First-principles data

With r²SCAN, we obtain for alpha-WB (uniaxially strained by +1.5% along [100]) a reflectivity at 589 nm of 62.92 %, a real part of the complex refractive index at 589 nm of 3.716, an extinction coefficient at 589 nm of 4.225, a real part of the complex refractive index at 193 nm of 2.395 and an extinction coefficient at 193 nm of 2.587.
With GFN1-xTB (tight binding), we obtain for hexagonal WTiS2Se2 (P-6m2) (remark: doubtful: it relaxed to a cell whose proportions differ from the given one's by over 8%) a N(E) within ~0.2 eV of EF of 0.823 states/eV per atom.
With PET-OMat-S (machine-learned potential), we obtain for orthorhombic PtCuAl3 (Imm2) a bulk elastic modulus of 122 GPa.
With HISS, we obtain for tetragonal Ta5WMn4 (P4/mmm) (under an applied pressure of 12 GPa) a calculated energy band gap of 0.00 eV.
Calculations on hemusite (Cu6SnMoS8) with HSE06 yield a calculated energy band gap of 1.77 eV.
Calculations on MgLa4Ag2Zn (R-3m) (on the lattice of MgSc4Ag2Zn) with r²SCAN yield a nearest-neighbor distance averaged over all atoms of 2.879 Å and a mean radius of the first coordination shell around the lanthanum site of 3.082 Å.
Calculations on trigonal TiTaNbMo6 (P312) (biaxially strained by +0.75% in the (0001) plane) with PBEsol yield an average volume per atom of 15.9 Å³ per atom.
With HSE06, we obtain for cubic MnRhCoGe (F-43m) an average volume per atom of 13.1 Å³ per atom.
With LDA, we obtain for monoclinic MnSb4Se7 (C2/m) (UUD spin structure) (remark: doubtful) an energy relative to the ferromagnetically initialized state of -15.42 meV per Mn atom.
Calculations on monoclinic PbHfSiO5 (C2/c) with SCAN0 yield a calculated minimum direct band gap of 5.790 eV.
Calculations on rhombohedral ordered Ag2Se0.5S0.5 (R-3m) with MACE-MPA-0 (machine-learned potential) yield a heat of formation of 0.01 eV/atom.
Calculations on orthorhombic Tl2PdF3Br (Amm2) (under +4.5% shear between [001] and [100]) with PBEsol yield a conduction-band effective mass of 0.84 m_e.
Calculations on tetragonal Nb5MoPt4 (P4/mmm) with HSE06 yield a N(E) within ~0.2 eV of EF of 0.649 states/eV per atom.
With PET-MAD-S 1.6 (machine-learned potential), we obtain for epsilon1-Cu3Ge (Pmmn) (+1% uniaxial strain along [100]) an average volume per atom of 12.3 Å³ per atom.
Calculations on tetragonal Ti4NbCu3 (P4/mmm) with MACE-MPA-0 (machine-learned potential) (remark: doubtful: it relaxed to a cell whose proportions differ from the given one's by over 8%) yield a lowest zone-centre optic mode frequency (negative when imaginary) of 79.10 cm-1.
Calculations on TiV2W (Immm) (-2% biaxial strain in the (100) plane) with MACE-MPA-0 (machine-learned potential) yield an energy difference ΔE with respect to the unstrained lattice of 9.877 meV/atom and a half-trace of the in-plane stress tensor (compression negative) of -5.362 GPa.